Calculated properties

At the PBEsol with spin-orbit coupling level, 1L-Ga$_2$S$_3$ (α-In$_2$Se$_3$ type) (at +2% biaxial strain, relaxed from a polar start, fourfold metal below and sixfold above) (remark: not checked against measurements) shows a vacuum-aligned VBM (top-side vacuum, at fractional distance 0.36 from Γ to M) of -6.905 eV and a Γ-valley conduction band edge E$_c$ relative to the vacuum level on the upper side of -5.339 eV. At the r2SCAN+rVV10 level, a parallel bilayer of H-WTe2 on H-MoTe2 in AbA BcB stacking (sites lettered from the bottom, anions in capitals, strained to a common lattice) (remark: not checked against measurements) shows a VBM at K relative to the vacuum level above of -4.878 eV, a layer 1 contribution to the VBM (layers counted from the bottom) of 1 %, a layer 2 contribution to the VBM (layers counted from the bottom) of 99 %, an E$_{CBM}$(K) − E$_{vac}$ (top side) of -3.912 eV, a layer-resolved CBM weight (layer 1, numbered bottom to top) of 100 % and a layer-resolved CBM weight (layer 2, numbered bottom to top) of 0.00 %. According to r2SCAN+rVV10, a 5-layer stack of MoS2 in AbA BcB CaC BcB CbC stacking (sites lettered from the bottom, anions in capitals) (remark: not checked against measurements) has an E$_{VBM}$(Γ) − E$_{vac}$ (top side) of -5.494 eV, a layer 1 contribution to the VBM (layers counted from the bottom) of 4 %, a layer 2 contribution to the VBM (layers counted from the bottom) of 24 %, a layer 3 contribution to the VBM (layers counted from the bottom) of 44 %, a layer 4 contribution to the VBM (layers counted from the bottom) of 24 % and a layer 5 contribution to the VBM (layers counted from the bottom) of 4 %. According to rev-vdW-DF2 with spin-orbit coupling, one layer of AlS, isostructural with monolayer GaSe, placed on one polar layer of α-In$_2$Se$_3$ (2×2 on √3×√3 cells, rotated by 30°, the polar layer strained to fit, the polar layer's dipole away from GaSe-type AlS, which lies on its sixfold side) (remark: not checked against measurements) has a valence band maximum relative to the vacuum above (at 0.50 of the way from M to K in the supercell's folded zone) of -6.241 eV, a layer 1 contribution to the VBM (layers counted from the bottom) of 28 %, a layer 2 contribution to the VBM (layers counted from the bottom) of 72 %, an E$_C$(supercell Γ) − E$_{vac}$(top) of -5.655 eV, a layer-resolved CBM weight (layer 1, numbered bottom to top) of 95 % and a layer-resolved CBM weight (layer 2, numbered bottom to top) of 5 %. At the r2SCAN+rVV10 level, a 5-layer stack of WS2 in AbA CaC BcB CaC AcA stacking (sites lettered from the bottom, anions in capitals) (remark: not checked against measurements) shows an E$_{VBM}$(Γ) − E$_{vac}$ (top side) of -5.336 eV, a layer 1 contribution to the VBM (layers counted from the bottom) of 10 %, a layer 2 contribution to the VBM (layers counted from the bottom) of 30 %, a layer 3 contribution to the VBM (layers counted from the bottom) of 32 %, a layer 4 contribution to the VBM (layers counted from the bottom) of 22 % and a layer 5 contribution to the VBM (layers counted from the bottom) of 5 %. According to HSE06 on r2SCAN+rVV10 geometries, two-layer PtS$_2$ with antiparallel alignment and atomic planes ordered AbC AcB from bottom to top (at -4% biaxial strain, sites lettered from the bottom, anions in capitals) (remark: not checked against measurements) has a highest valence-band energy minus the top-side vacuum energy, at 0.29 of the way from the Γ point to the K point of -6.518 eV, a layer 1 contribution to the VBM (layers counted from the bottom) of 55 %, a layer 2 contribution to the VBM (layers counted from the bottom) of 45 %, an E$_{CBM}$(0.71 Γ→K) − E$_{vac}$ (top side) of -4.449 eV, a layer-resolved CBM weight (layer 1, numbered bottom to top) of 30 % and a layer-resolved CBM weight (layer 2, numbered bottom to top) of 70 %. At the LDA level, a one-monolayer-thick NbOI$_2$ nanosheet adopting the NbOI$_2$ structure type (at -2% strain along the metal-oxygen chain axis with the other axis held, relaxed from a polar start) (remark: not checked against measurements; it has no polar well) shows a VBM energy with the top-side vacuum level set to zero of -5.276 eV and a conduction-band minimum (CBM) measured from the upper-surface vacuum level of -4.755 eV. According to LDA, bilayer H-MoTe$_2$ at 0° twist with the stacking sequence AbA BcB (at +4% biaxial strain, sites lettered from the bottom, anions in capitals) (remark: not checked against measurements) has a VBM energy with the top-side vacuum level set to zero of -4.760 eV and a conduction-band minimum (CBM) measured from the upper-surface vacuum level of -4.491 eV. According to r2SCAN+rVV10, a 3-layer stack of MoSi2N4 in AbBcBbA CaAbAaC AbBcBbA stacking (sites lettered from the bottom, anions in capitals) (remark: not checked against measurements) has an E$_{VBM}$(Γ) − E$_{vac}$ (top side) of -5.306 eV, a layer 1 contribution to the VBM (layers counted from the bottom) of 6 %, a layer 2 contribution to the VBM (layers counted from the bottom) of 87 %, a layer 3 contribution to the VBM (layers counted from the bottom) of 6 %, an E$_{CBM}$(K) − E$_{vac}$ (top side) of -3.560 eV and a layer-resolved CBM weight (layer 1, numbered bottom to top) of 50 %. According to optB86b-vdW, an antiparallel bilayer of GaSe-type AlS on H-MoTe2 in AbA BaaB stacking (sites lettered from the bottom, anions in capitals, strained to a common lattice) (remark: not checked against measurements) has a VBM energy with the top-side vacuum level set to zero of -5.039 eV and a conduction-band minimum (CBM) measured from the upper-surface vacuum level of -4.284 eV. According to r2SCAN+rVV10, MoSe$_2$ (4 layers, AbA/BaB/AcA/CaC polytype) (sites lettered from the bottom, anions in capitals) (remark: not checked against measurements) has an E$_{VBM}$(Γ) − E$_{vac}$ (top side) of -5.271 eV, a layer 1 contribution to the VBM (layers counted from the bottom) of 6 %, a layer 2 contribution to the VBM (layers counted from the bottom) of 33 %, a layer 3 contribution to the VBM (layers counted from the bottom) of 48 %, a layer 4 contribution to the VBM (layers counted from the bottom) of 14 % and an E$_{CBM}$(0.56 Γ→K) − E$_{vac}$ (top side) of -4.154 eV. According to r2SCAN+rVV10, a two-dimensional NbOBr$_2$ monolayer with the NbOI$_2$-type lattice (at +4% biaxial strain, relaxed from a polar start) (remark: not checked against measurements) has a valence band maximum relative to the vacuum above (at X) of -5.839 eV and an E$_{CBM}$(Y) − E$_{vac}$ (top side) of -4.532 eV. According to rev-vdW-DF2 with spin-orbit coupling, the ZrS$_2$/Ga$_2$Se$_3$ heterobilayer with polar α-In$_2$Se$_3$-type Ga$_2$Se$_3$ (1×1 on 1×1 cells, the polar layer strained to fit, the polar layer's dipole towards ZrS2, which lies on its fourfold side) (remark: not checked against measurements; rough, as the gap is nearly or fully closed) has a vacuum-aligned VBM (top-side vacuum, at fractional distance 0.24 from Γ to M) of -5.482 eV, a layer 1 contribution to the VBM (layers counted from the bottom) of 100 %, a layer 2 contribution to the VBM (layers counted from the bottom) of 0.00 %, a conduction band edge at M with respect to the vacuum level above the slab of -5.535 eV, a layer-resolved CBM weight (layer 1, numbered bottom to top) of 2 % and a layer-resolved CBM weight (layer 2, numbered bottom to top) of 98 %. According to rev-vdW-DF2, a parallel bilayer of boron phosphide on MoS2 in AbA Ca stacking (sites lettered from the bottom, anions in capitals, strained to a common lattice) (remark: not checked against measurements) has a VBM energy with the top-side vacuum level set to zero of -5.297 eV and a conduction-band minimum (CBM) measured from the upper-surface vacuum level of -4.364 eV. At the r2SCAN+rVV10 level, an antiparallel WSe$_2$/MoSe$_2$ van der Waals bilayer with stacking sequence AbA/CbC (bottom layer first) (sites lettered from the bottom, anions in capitals, strained to a common lattice) (remark: not checked against measurements) shows an E$_{VBM}$(Γ) − E$_{vac}$ (top side) of -5.351 eV, a layer 1 contribution to the VBM (layers counted from the bottom) of 60 %, a layer 2 contribution to the VBM (layers counted from the bottom) of 40 %, an E$_{CBM}$(K) − E$_{vac}$ (top side) of -4.004 eV, a layer-resolved CBM weight (layer 1, numbered bottom to top) of 0.00 % and a layer-resolved CBM weight (layer 2, numbered bottom to top) of 100 %. At the rev-vdW-DF2 with spin-orbit coupling level, a 5-layer stack of BN in Ab Bc Ab Bc Ca stacking (sites lettered from the bottom, anions in capitals) (remark: not checked against measurements) shows a VBM at K relative to the vacuum level above of -5.762 eV, a layer 1 contribution to the VBM (layers counted from the bottom) of 98 %, a layer 2 contribution to the VBM (layers counted from the bottom) of 0.00 %, a layer 3 contribution to the VBM (layers counted from the bottom) of 2 %, a layer 4 contribution to the VBM (layers counted from the bottom) of 0.00 % and a layer 5 contribution to the VBM (layers counted from the bottom) of 0.00 %. At the optB86b-vdW level, a bilayer of α-In2Se3-type Ga2Se3 (fourfold side up) on α-In2Se3-type Ga2Se3 (fourfold side down) in AbBcA CaBbC stacking (sites lettered from the bottom, anions in capitals) (remark: not checked against measurements) shows a VBM energy with the top-side vacuum level set to zero of -4.993 eV and a conduction-band minimum (CBM) measured from the upper-surface vacuum level of -4.237 eV. According to rev-vdW-DF2 with spin-orbit coupling, a stack of α-In2Se3-type In2S3 (fourfold side down), α-In2Se3-type In2S3 (fourfold side down) and α-In2Se3-type In2S3 (fourfold side up) (bottom to top) in AbBcA BcCaB CbAaC stacking (sites lettered from the bottom, anions in capitals) (remark: not checked against measurements; rough, as the gap is nearly or fully closed) has a highest valence-band energy minus the top-side vacuum energy, at 0.41 of the way from the Γ point to the K point of -5.587 eV, a layer 1 contribution to the VBM (layers counted from the bottom) of 0.00 %, a layer 2 contribution to the VBM (layers counted from the bottom) of 54 %, a layer 3 contribution to the VBM (layers counted from the bottom) of 46 %, a Γ-valley conduction band edge E$_c$ relative to the vacuum level on the upper side of -5.624 eV and a layer-resolved CBM weight (layer 1, numbered bottom to top) of 89 %. At the PBEsol level, a two-dimensional GeS monolayer with the SnS-type lattice (at +2% strain along the armchair axis with the other axis held, relaxed from a polar start) (remark: not checked against measurements) shows a VBM energy with the top-side vacuum level set to zero of -4.739 eV and a conduction-band minimum (CBM) measured from the upper-surface vacuum level of -3.396 eV. According to LDA, multilayer WSe$_2$ with 4 layers ordered AbA, BcB, AbA, BaB from the bottom up (sites lettered from the bottom, anions in capitals) (remark: not checked against measurements) has a VBM energy with the top-side vacuum level set to zero of -5.053 eV and a conduction-band minimum (CBM) measured from the upper-surface vacuum level of -4.052 eV. According to HSE06 on r2SCAN+rVV10 geometries, a bilayer of α-In2Se3 (fourfold side up) on α-In2Se3 (fourfold side down) in AbBcA BaCcB stacking (at -2% biaxial strain, sites lettered from the bottom, anions in capitals) (remark: not checked against measurements; a layer's own planes slip at some shifts, so it may keep its form only by symmetry) has a vacuum-aligned VBM (top-side vacuum, at fractional distance 0.26 from Γ to M) of -5.334 eV, a layer 1 contribution to the VBM (layers counted from the bottom) of 54 %, a layer 2 contribution to the VBM (layers counted from the bottom) of 46 %, a Γ-valley conduction band edge E$_c$ relative to the vacuum level on the upper side of -3.917 eV, a layer-resolved CBM weight (layer 1, numbered bottom to top) of 49 % and a layer-resolved CBM weight (layer 2, numbered bottom to top) of 51 %. At the rev-vdW-DF2 level, an antiparallel SnSe$_2$/HfSe$_2$ heterobilayer with AbC AcB stacking (SnSe$_2$ on top) (sites lettered from the bottom, anions in capitals, strained to a common lattice) (remark: not checked against measurements) shows a VBM energy with the top-side vacuum level set to zero of -5.783 eV and a conduction-band minimum (CBM) measured from the upper-surface vacuum level of -5.403 eV. According to LDA, a 4-layer stack of InSe in AbbA BccB CaaC BccB stacking (sites lettered from the bottom, anions in capitals) (remark: not checked against measurements) has a VBM energy with the top-side vacuum level set to zero of -5.538 eV and a conduction-band minimum (CBM) measured from the upper-surface vacuum level of -4.875 eV. At the LDA level, a one-monolayer-thick SnS nanosheet adopting the SnS structure type (at +4% strain along the armchair axis with the other axis held, relaxed from a polar start) (remark: not checked against measurements) shows a VBM energy with the top-side vacuum level set to zero of -4.718 eV and a conduction-band minimum (CBM) measured from the upper-surface vacuum level of -3.533 eV.